compound; system; functional; remark; removal energy (at the easiest site found, with any ligands taken from the surface) [eV]
Si(111) surface with every top-layer Si capped by one OH, after 5.2 OH per nm² are exchanged for Cl; removal of one surface atom as SiCl(g), A = 1.15 nm² per surface cell; RPBE//r²SCAN+rVV10; "not checked against measurements; an upper bound"; 4.91